Calculated properties

Compound, Symmetry, Functional, G-modulus [GPa], Modulus of elasticity in tension [GPa], experiment
tetragonal Li4TiS4, I-42m, r²SCAN, 15, 38, -
Y4RuIn3, P4/mmm, r²SCAN, 27, 72, -
tetragonal La4SnTe3, I4/mmm, r²SCAN, 30, 75, -
monoclinic KLiTiF6, P21/c, r²SCAN, 11, 26, -
trigonal TlPd2Se3, P-3m1, r²SCAN, 16, 40, -
tetragonal HfZr3O8, I-42m, r²SCAN, 67, 180, -
CoZn3, I4/mmm, r²SCAN, 57, 149, -
Zn2PtO4, Imma, r²SCAN, 57, 153, -
monoclinic Ca2Zr3O8, C2/m, r²SCAN, 52, 136, -
monoclinic Sc3Zr3N4, C2/m, r²SCAN, 86, 220, -
Y2Bi, I4/mmm, r2SCAN+rVV10, 33, 82, -
Sr2Al3Ge, P-6m2, r²SCAN, 32, 78, -
Mn2FeGe3, Cmmm, r²SCAN, 84, 206, -
cubic Ti3NiAl2N, Fd-3m, r²SCAN, 135, 323, -
Mn2VO5, C2/c, r2SCAN+U, 55, 142, -
wurtzite CdTe, P63mc, r2SCAN+rVV10, 13, 36, "CdTe (F-43m): shear modulus 14.2 GPa, Young's modulus 36.5 GPa (polycrystal, 298 K, hot-pressed Irtran)"
hexagonal CaYTl, P63/mmc, r²SCAN, 31, 76, -
tetragonal Y5SbTe4, I4/mmm, r2SCAN+rVV10, 28, 73, -
orthorhombic LuOs2Al10, Cmcm, r²SCAN, 79, 198, -
orthorhombic Y2Ge5, Pmmn, r²SCAN, 54, 133, -
defect chalcopyrite ZnGa2S4, I-4, r²SCAN, 32, 79, -
cubic PdGeSe, P213, DFT-LDA, 57, 148, -
Sr3ZnGa, Cmcm, r2SCAN+rVV10, 17, 40, -
monoclinic NaCa3Si2N5, C2/c, r²SCAN, 74, 181, -
orthorhombic Cr2SnSeO8, Cmmm, r2SCAN+U, 115, 292, -
trigonal Sc2ZrN3, P-3m1, r²SCAN, 174, 416, -
tetragonal CaAg2O4, I41/a, r²SCAN, 49, 129, -
rhombohedral CaGaTi(PO4)3, R3c, r2SCAN+U, 63, 165, -
monoclinic Hg3TeSe2, Cc, r2SCAN+rVV10, 13, 35, -
CaHfPt, P4/nmm, r2SCAN+rVV10, 29, 76, -
trigonal MnHfI6, P-31c, r2SCAN+rVV10, 10, 24, -
orthorhombic LuMg2Ir, Cmcm, r²SCAN, 35, 92, -